formula, space group, case, functional, formation enthalpy [eV/atom], measured
LiTbS2, R-3m, -, rev-vdW-DF2, -1.95, -
Rb2TiTeO6, "R3, #146", -, r2SCAN meta-GGA, -2.08, -
vanadomalayaite (CaVSiO5), -, -, HSE06 hybrid DFT, -2.95, -
WBe8Si7As12P4, "P1, #1", -, r2SCAN meta-GGA, -0.24, -
NaSn3Se6, P21/m, -, r2SCAN meta-GGA, -0.53, -
Fe5Pt6Al, "Cmmm, #65", -, r2SCAN meta-GGA, -0.46, -
TiSn7O16, "Immm, #71", -, r2SCAN meta-GGA, -2.04, -
rutile TiO2, "P4_2/mnm, #136", -, r2SCAN+rVV10, -3.37, formation enthalpy = -218 kcal/mol (rutile)
defect chalcopyrite CdGa2Te4, -, -, r2SCAN meta-GGA, -0.47, -
TiMoC2, R-3m, -, r2SCAN meta-GGA, -0.52, -
NaSbTe2, "R-3m, #166", -, r2SCAN+rVV10, -0.53, -
BaTi6O13, P-1, -, r2SCAN meta-GGA, -3.36, -
Ho8PdCu8Pb7, "Fmm2, #42", -, r2SCAN meta-GGA, -0.45, -
Zr2CN, "R-3m, #166", -, r2SCAN meta-GGA, -1.50, -
Mg16TiGe7Si8N32, "Cm, #8", -, r2SCANh, -1.06, -
Ba2Ge, "Pnma, #62", -, r2SCAN meta-GGA, -0.64, -
GaSe2, "P-1, #2", -, r2SCAN meta-GGA, -0.50, -
GdNiO3, Pnma, -, r2SCAN meta-GGA, -2.46, -
Cu2BeSnS4, I-42m, -, r2SCAN meta-GGA, -0.62, -
La2ScGe2, "P4/mbm, #127", spin polarization neglected, r2SCAN meta-GGA, -0.87, -
Nb36MnSi23, "Pmm2, #25", spin polarization neglected, r2SCAN meta-GGA, -0.67, -
eta-Hf3N2, "R-3m, #166", -, r2SCAN meta-GGA, -1.61, -
DyBiTe3, "R3m, #160", -, r2SCAN+rVV10, -0.95, -
Mg8Hg3SnS12, "P1, #1", -, r2SCANh, -1.17, -